First-principles data

Al<sub>3</sub>N<sub>2</sub>P in Imm2 / GGA-PBEsol / atomic volume 13.1 Å³/atom